Computed values

[r2SCAN meta-GGA] Hf6N7V [R-3, rhombohedral]: magnetic moment = 0.00 μB per atom
[PBE0] Ca2ZrTiSi2O10 [P-1]: magnetic moment = 0.00 μB per atom
[r2SCAN+rVV10] GaNO4 [Pca21, orthorhombic]: magnetic moment = 0.00 μB per atom
[DFT (PBEsol)] AlLiSn2Sr2 [Ibam, orthorhombic]: magnetic moment = 0.00 μB per atom
[r2SCAN meta-GGA] CsCl-type RuSi [Pm-3m]: magnetic moment = 0.00 μB per atom
[r2SCAN+rVV10] AuCu2TaTe4 [P-42m, tetragonal]: magnetic moment = 0.00 μB per atom
[r2SCAN+rVV10] BiLa3Te2 [P-3m1, trigonal]: magnetic moment = 0.00 μB per atom
[HSE06 hybrid DFT] orthorhombic zinc silicon nitride: magnetic moment = 0.00 μB per atom
[r2SCAN+rVV10] BF6P [P1, triclinic]: magnetic moment = 0.00 μB per atom
[r2SCAN meta-GGA] BaRbSe3Y [C2/m, monoclinic]: magnetic moment = 0.00 μB per atom
[r2SCAN meta-GGA] Hf18Li5MgN24 [P-3m1, trigonal]: magnetic moment = 0.00 μB per atom
[r2SCAN meta-GGA] B12Mo2Nb3 [R-3m, rhombohedral]: magnetic moment = 0.00 μB per atom
[r2SCAN meta-GGA] As3Mg3Y [R-3, rhombohedral]: magnetic moment = 0.00 μB per atom
[r2SCAN+rVV10] AsReSe [Pmn21, orthorhombic]: magnetic moment = 0.00 μB per atom
[r2SCAN+rVV10] IrPS [P213, cubic]: magnetic moment = 0.00 μB per atom
[DFT (PBEsol)] BOY3 [C2/m, monoclinic]: magnetic moment = 0.00 μB per atom
[r2SCAN meta-GGA] Zn9Ga4Te11 [Cm]: magnetic moment = 0.00 μB per atom
[r2SCAN+rVV10] strontium peroxide (SrO2) [C2/c, monoclinic]: magnetic moment = 0.00 μB per atom
[r2SCAN+U] Fe2Mo3O8 [P63mc]: magnetic moment = 0.00 μB per atom
[r2SCAN meta-GGA] clinobarylite (BaBe2O7Si2): magnetic moment = 0.00 μB per atom
[r2SCAN meta-GGA] AlGe2Y2 [P4/mbm, tetragonal]: magnetic moment = 0.00 μB per atom
[r2SCAN meta-GGA] KHf2Ni2Bi2Sb [P3m1]: magnetic moment = 0.00 μB per atom
[r2SCAN meta-GGA] Ga4In2Li [Fmmm, orthorhombic]: magnetic moment = 0.00 μB per atom
[r2SCAN+rVV10] PtS2Y4 [Cmcm, orthorhombic] (remark: the magnetic order is undecided): magnetic moment = 0.06 μB per atom